DFT results

Task: estimate the PBEsol ΔSCF on r²SCAN+rVV10 geometries result for a C atom (in C5HF6O2; bonded to O and 2 C; one of 2 alike) of reacted hexafluoroacetylacetone (enol) (split into C5HF6O2 (on Hf) and H (on O)) on hydroxylated m-HfO₂(1̄11) slab with 2.3 singly coordinated and 2.3 bridge-bonded OH groups per nm² of surface (coverage 0.76 per nm²) (remark: not checked against measurements; other products may be lower; less sure, as electrons probably drifted into a level that the hole pulls down).
Answer: core-level C 1s binding-energy shift (relative to C bonded to O and 2 C in gaseous Hhfac, a mean over 2 such atoms) -1.65 eV

Q: What does PBEsol ΔSCF on r²SCAN+rVV10 geometries give for a C atom (in C12H34N4Zr; bonded to 3 H and N; C-N 1.45 Å) of reacted Zr(NEtMe)4 (turned into C12H34N4Zr (with H2 from the slab, on O)) on α-cristobalite SiO2(101) with 4.9 single silanols per nm² (coverage 0.61 per nm²) (remark: not checked against measurements; other products may be lower)?
A: The C 1s CLS relative to gas-phase Zr(NEtMe)4 reference (C bonded to 3 H and N, mean over 4 atoms) is 1.16 eV.